DFT results

[r2SCAN] interstitial H near the interface of amorphous La2O3 on amorphous HfO2, 6.3 Å into the amorphous La2O3 from interface 2, bonded to 1 O at charge +1, bonded to 4 La at charge -1 (remark: one site in one model; a metastable level in HSE06; the H stays a proton, with its electrons on the stack's own atoms; its depth differs with its charge; the same calculation in HSE06 missed its lab check): ε(0/-1) − E_VBM, a-La₂O₃ = 1.43 eV
[TASK] an O vacancy near the interface of amorphous La2O3 on amorphous SiO2, 0.8 Å into the amorphous La2O3 from interface 2, at a site bonded to 3 La + 1 Si (remark: one site in one model; the defect moves or rebonds away from this site; not converged with the cell's size; the same calculation in HSE06 missed its lab check): ε(+1/0) − E_VBM, a-La₂O₃ = 1.55 eV